Calculations on an In atom (bonded to 6 O; to 5 O without the defect; 3.43 Å from the defect) at interstitial H (charge -1; as H on metal; nearest metals Zn at 1.6 Å, In at 1.9 Å, In at 2.8 Å, Ga at 3.1 Å and In at 3.4 Å) in amorphous mixed oxide of indium, gallium and zinc in the atomic proportions 3:2:1 with r²SCAN (remark: such values missed their lab check, which had only other elements; a learned potential made the glass; usually not the lowest form at this charge; includes a lasting rearrangement of the glass) yield a nuclear quadrupole interaction constant C_Q(¹¹⁵In) of -154 MHz and a quadrupolar asymmetry parameter η_Q of 0.76.
Calculations on an In atom (bonded to 5 O; 3.74 Å from the defect) at an O vacancy (charge +2; the missing O was bonded to 2 In, 1 Ga and 1 Zn; nearest metals In at 2.3 Å, In at 2.6 Å, Zn at 2.7 Å, Ga at 2.7 Å and In at 3.4 Å) in amorphous mixed oxide of indium, gallium and zinc in the atomic proportions 2:3:1 with HSE06 on r2SCAN geometries (remark: such values missed their lab check, which had only other elements; a learned potential made the glass) yield a nuclear quadrupole interaction constant C_Q(¹¹⁵In) of 224 MHz.
Calculations on an In atom (bonded to 6 O at 2.10 to 2.35 Å) in non-crystalline In-Zn oxide of metal composition In:Zn = 1:1 (quenched sample no. 6, free of defects) with HSE06 on r2SCAN geometries (remark: such values missed their lab check, which had only other elements; a learned potential made the glass) yield a nuclear quadrupole interaction constant C_Q(¹¹⁵In) of 254 MHz.
With LAK on r2SCAN geometries, we obtain for an In atom (bonded to 6 O; 3.78 Å from the defect) at interstitial H (charge -1; as a hydroxyl; nearest metals In at 2.7 Å, In at 2.8 Å, Zn at 2.9 Å, In at 3.2 Å and In at 3.3 Å) in amorphous mixed oxide of indium, gallium and zinc in the atomic proportions 10:1:1 (remark: such values missed their lab check, which had only other elements; a learned potential made the glass; it may ionize in a larger cell; metals trap two of the electrons, and in HSE06 such forms are almost never as stable as charge +1) a nuclear quadrupole interaction constant C_Q(¹¹⁵In) of -318 MHz.
Calculations on an In atom (bonded to 5 O; to 6 O without the defect; 2.39 Å from the defect) at an O vacancy with one H 3.4 Å away (charge -1; as H on metal; the missing O was bonded to 3 In and 1 Zn; the metals nearest to the vacant site are In at 1.7 Å, In at 2.0 Å, In at 2.4 Å, In at 2.5 Å and Zn at 3.7 Å) in non-crystalline In-Zn oxide of metal composition In:Zn = 5:1 with r²SCAN (remark: such values missed their lab check, which had only other elements; a learned potential made the glass; the structure isn't a minimum in HSE06; it may ionize in a larger cell; metals trap two of the electrons, and in HSE06 such forms are almost never as stable as charge +1) yield a nuclear quadrupole interaction constant C_Q(¹¹⁵In) of 314 MHz and a quadrupolar asymmetry parameter η_Q of 0.73.
Calculations on an In atom (neighbours O at 2.07, 2.09, 2.10, 2.18, 2.20 and 2.55 Å; nearest metal In at 3.01 Å; 2.95 Å from the defect) at interstitial H (charge +1; as a hydroxyl; nearest metals In at 2.4 Å, Zn at 2.6 Å, In at 2.6 Å, In at 2.9 Å and Ga at 3.0 Å) in amorphous mixed oxide of indium, gallium and zinc in the atomic proportions 3:1:1 with r²SCAN (remark: such values missed their lab check, which had only other elements; a learned potential made the glass) yield a nuclear quadrupole interaction constant C_Q(¹¹⁵In) of -240 MHz and a quadrupolar asymmetry parameter η_Q of 0.82.
With r²SCAN, we obtain for an In atom (bonded to 5 O at 2.03 to 2.64 Å) in amorphous In-Zn oxide (In:Zn = 2:1) (defect-free, quenched sample 6) (remark: such values missed their lab check, which had only other elements; a learned potential made the glass) a nuclear quadrupole interaction constant C_Q(¹¹⁵In) of -138 MHz and a quadrupolar asymmetry parameter η_Q of 0.87.
Calculations on an In atom (bonded to 6 O; 2.68 Å from the defect) at an O vacancy holding two H (charge +2; as one H on metal and a hydroxyl; the missing O was bonded to 2 In and 2 Zn; nearest metals Zn at 1.8 Å, In at 2.4 Å, In at 2.4 Å, Zn at 2.8 Å and Zn at 3.6 Å) in non-crystalline In-Zn oxide of metal composition In:Zn = 1:5 with HSE06 on r2SCAN geometries (remark: such values missed their lab check, which had only other elements; a learned potential made the glass; the sign means little, as η is near 1) yield a nuclear quadrupole interaction constant C_Q(¹¹⁵In) of -197 MHz.
With r²SCAN, we obtain for an In atom (bonded to 6 O at 2.06 to 2.37 Å) (the higher in coupling of 2 such) in amorphous In-Ga oxide (In:Ga = 2:1) (defect-free, quenched sample 4) (remark: such values missed their lab check, which had only other elements; a learned potential made the glass) a nuclear quadrupole interaction constant C_Q(¹¹⁵In) of 308 MHz and a quadrupolar asymmetry parameter η_Q of 0.81.
With HSE06 on r2SCAN geometries, we obtain for an In atom (bonded to 6 O; 3.82 Å from the defect) at interstitial H (charge +1; as a hydroxyl; nearest metals Ga at 2.7 Å, Ga at 2.7 Å, In at 2.8 Å, In at 2.8 Å and In at 3.0 Å) in amorphous In-Ga-Zn oxide (In:Ga:Zn = 4:1:1) (remark: such values missed their lab check, which had only other elements; a learned potential made the glass) a nuclear quadrupole interaction constant C_Q(¹¹⁵In) of -147 MHz.
With r²SCAN, we obtain for an In atom (bonded to 5 O; 3.45 Å from the defect) at an O vacancy (charge 0; the missing O was bonded to 3 Ga; nearest metals Ga at 1.4 Å, Ga at 1.9 Å, Ga at 2.3 Å, In at 3.4 Å and Ga at 3.7 Å) in amorphous In-Ga oxide (In:Ga = 1:1) (remark: such values missed their lab check, which had only other elements; a learned potential made the glass) a nuclear quadrupole interaction constant C_Q(¹¹⁵In) of -146 MHz and a quadrupolar asymmetry parameter η_Q of 0.84.
With r²SCAN, we obtain for an In atom (with a share of the trapped electrons; neighbours O at 2.09, 2.22, 2.26, 2.45 and 2.47 Å; nearest metal Zn at 2.65 Å; 5.4 Å from the defect) at an O vacancy holding one H (charge -1; as H on metal; the missing O was bonded to 1 Ga and 3 Zn; nearest metals Ga at 1.8 Å, Zn at 1.9 Å, Zn at 2.5 Å, Zn at 2.9 Å and Zn at 3.3 Å) in amorphous mixed oxide of indium, gallium and zinc in the atomic proportions 2:1:3 (remark: such values missed their lab check, which had only other elements; a learned potential made the glass; it may ionize in a larger cell; metals trap two of the electrons, and in HSE06 such forms are almost never as stable as charge +1) a nuclear quadrupole interaction constant C_Q(¹¹⁵In) of -377 MHz and a quadrupolar asymmetry parameter η_Q of 0.89.
With LAK on r2SCAN geometries, we obtain for an In atom (bonded to 5 O; to 6 O without the defect; 2.31 Å from the defect) at an O vacancy holding one H (charge +1; as H on metal; the missing O was bonded to 2 In and 1 Ga; nearest metals Ga at 1.9 Å, In at 2.3 Å, In at 2.3 Å, Zn at 3.0 Å and In at 3.7 Å) in amorphous mixed oxide of indium, gallium and zinc in the atomic proportions 1:2:1 (remark: such values missed their lab check, which had only other elements; a learned potential made the glass) a nuclear quadrupole interaction constant C_Q(¹¹⁵In) of 87 MHz.
Calculations on an In atom (neighbours O at 2.07, 2.11, 2.14 and 2.34 Å; H at 1.73 Å; nearest metal In at 3.45 Å; 1.73 Å from the defect) at interstitial H (charge -1; as H on metal; nearest metals In at 1.7 Å, In at 2.0 Å, In at 3.0 Å, In at 3.3 Å and In at 3.4 Å) in non-crystalline In-Ga oxide of metal composition In:Ga = 3:1 with LAK on r2SCAN geometries (remark: such values missed their lab check, which had only other elements; a learned potential made the glass; usually not the lowest form at this charge) yield a nuclear quadrupole interaction constant C_Q(¹¹⁵In) of -243 MHz and a quadrupolar asymmetry parameter η_Q of 0.34.
Calculations on an In atom (bonded to 5 O at 2.10 to 2.24 Å) in amorphous In-Zn oxide (In:Zn = 1:3) (defect-free, quenched sample 6) with HSE06 on r2SCAN geometries (remark: such values missed their lab check, which had only other elements; a learned potential made the glass) yield a nuclear quadrupole interaction constant C_Q(¹¹⁵In) of 99 MHz.
Calculations on an In atom (bonded to 6 O; to 5 O without the defect; 2.77 Å from the defect) at an O vacancy (charge +2; the missing O was bonded to 2 Ga; nearest metals Ga at 1.9 Å, Ga at 2.7 Å, Ga at 2.8 Å, In at 2.8 Å and Ga at 3.1 Å) in amorphous In-Ga oxide (In:Ga = 1:2) with HSE06 on r2SCAN geometries (remark: such values missed their lab check, which had only other elements; a learned potential made the glass) yield a nuclear quadrupole interaction constant C_Q(¹¹⁵In) of 124 MHz.
Calculations on an In atom (bonded to 6 O; 2.53 Å from the defect) at interstitial H (charge +1; as a hydroxyl; nearest metals Zn at 2.3 Å, In at 2.5 Å, In at 2.6 Å, In at 2.8 Å and In at 2.9 Å) in non-crystalline In-Zn oxide of metal composition In:Zn = 1:2 with HSE06 on r2SCAN geometries (remark: such values missed their lab check, which had only other elements; a learned potential made the glass) yield a nuclear quadrupole interaction constant C_Q(¹¹⁵In) of -211 MHz.
With r²SCAN, we obtain for an In atom (bonded to 5 O; to 6 O without the defect; 2.34 Å from the defect) at an O vacancy (charge +2; the missing O was bonded to 4 In; nearest metals In at 2.3 Å, In at 2.5 Å, In at 2.5 Å, In at 2.7 Å and In at 3.7 Å) in amorphous In2O3 (remark: such values missed their lab check, which had only other elements; a learned potential made the glass) a nuclear quadrupole interaction constant C_Q(¹¹⁵In) of -149 MHz and a quadrupolar asymmetry parameter η_Q of 0.35.
Calculations on an In atom (bonded to 6 O; 3.92 Å from the defect) at an O vacancy (charge +2; the missing O was bonded to 1 In, 1 Ga and 2 Zn; nearest metals Zn at 1.9 Å, Ga at 2.0 Å, Zn at 2.4 Å, In at 2.5 Å and Ga at 3.2 Å) in non-crystalline InGaZnO4 with LAK on r2SCAN geometries (remark: such values missed their lab check, which had only other elements; a learned potential made the glass) yield a nuclear quadrupole interaction constant C_Q(¹¹⁵In) of -126 MHz.